Q: What does r²SCAN ΔSCF on r²SCAN+rVV10 geometries give for a surface W atom (bonded to 10 W, and to C and Co of the adsorbate; level with the adsorbate-free surface's top heavy atom) beside the adsorbed product of the step CoCp(CO)2 → Co(C5H5)(CO)* + CO* on bare W(110) (coverage 0.88 per nm²) (remark: its lab check passed, but had no case like this; the product may have lower forms)?
A: The core-level W 4f7/2 binding energy (from the Fermi level, calibrated to one measured line) is 31.11 eV, the core-level W 4f7/2 binding-energy shift (relative to the substrate's own line) is -0.28 eV, the initial-state part of the W 4f7/2 shift (relative to the substrate's own line) is -0.20 eV and the final-state (screening) part of the W 4f7/2 shift (relative to the substrate's own line) is -0.08 eV.